CO2 adsorbed on bare monoclinic HfO2(001), coverage 0.95 per nm², intact by HSE06-D3//r²SCAN+rVV10 (remark: the surface is metastable, as it has a lower form) → adsorption energy (negative if bound) -2.27 eV
RuCp2 adsorbed on α-cristobalite SiO2(101) with 4.9 OCH3 per nm², molecular adsorption, coverage 0.61 nm⁻² by r²SCAN+rVV10 (remark: not checked against measurements; distant slab atoms move, so it may depend on the cell's size) → adsorption energy (negative if bound) -0.55 eV
WF$_{6}$ on Ge(111) terminated by one Cl atom per surface Ge atom, molecular adsorption, coverage 0.80 nm⁻² by r²SCAN+rVV10 (remark: not checked against measurements) → adsorption energy (negative if bound) -0.21 eV
Ru(EtCp)2 adsorbed on Ru(10-15) precovered with 11.8 H per nm², supercell area of 1.69 nm² by optB88-vdW//rev-vdW-DF2 (remark: the same calculation in rev-vdW-DF2 missed its lab check on clean surfaces; an adsorbate's ring lies on the surface, and has nearly left its metal; an adsorbed state may be short-lived) → adsorption energy (negative if bound) -1.60 eV, change in adsorption energy from the clean surface (positive if weaker) 1.26 eV
IrCp(CO)2 adsorbed on Ir(211) precovered with 7.7 NH per nm², 1.82 nm² cell by optB88-vdW//rev-vdW-DF2 (remark: the same calculation in rev-vdW-DF2 missed its lab check on clean surfaces) → adsorption energy (negative if bound) -2.74 eV
SiCl$_{4}$ on Si-terminated tetragonal WSi$_{2}$(112) in the presence of preadsorbed bromine (6.4 × 10¹⁴ atoms/cm²), supercell area of 1.24 nm² by rev-vdW-DF2 (remark: this method missed its lab check on clean surfaces; the surface itself rearranges; the layer rearranges into a lower form than its reference; the layer has a lower arrangement that the search missed) → adsorption energy (negative if bound) -0.26 eV, change in adsorption energy from the clean surface (positive if weaker) 0.15 eV
CH$_{3}$C(CH$_{2}$)CH$_{3}$ on Al-terminated D0₂₃-ZrAl$_{3}$(110) by RPBE//rev-vdW-DF2 (remark: the same calculation in rev-vdW-DF2 missed its lab check) → adsorption energy (negative if bound) -0.07 eV, formation energy (against CH4(g) and H2(g)) 3.61 eV
Si$_{2}$H$_{6}$ adsorbed on the Mo(321) surface precovered with 3.6 × 10^14 N(CH$_{3}$)$_{2}$/cm², supercell area of 1.11 nm² by optB88-vdW//rev-vdW-DF2 (remark: the same calculation in rev-vdW-DF2 missed its lab check on clean surfaces; an adsorbed state may be short-lived; only a state on top of the layer, and a chemisorbed one may have been missed; it may split as it lands) → adsorption energy (negative if bound) -0.40 eV